Simulation summary

At the BEEF-vdW level, Hf2N (space group P-3m1) shows a resistivity–mean free path product in the basal plane of 11.96 10⁻¹⁶ Ω m² and a bulk resistivity × MFP, c direction of 10.01 10⁻¹⁶ Ω m².
According to BLYP, V2GaC (space group R3m) has an electronic density of states near the Fermi level (within about 0.2 eV) of 0.550 states/eV per atom and a ⟨vF⟩ of 3.093 10⁵ m/s.